First-principles data

Task: estimate the HSE06 + Boltzmann transport with a constant mean free path result for cubic Laves phase SrAl2 (r2SCAN-optimized geometry) (remark: not checked against measurements).
Answer: transverse orbital magnetoresistance Δρ/ρ (averaged over three axes, with field times mean free path at 100 T nm) 1.3 %, transverse orbital magnetoresistance Δρ/ρ (averaged over three axes, with field times mean free path at 1000 T nm) 43 %, longitudinal orbital magnetoresistance Δρ/ρ (averaged over three axes, with field times mean free path at 100 T nm) 0.48 % and longitudinal orbital magnetoresistance Δρ/ρ (averaged over three axes, with field times mean free path at 1000 T nm) 9.8 %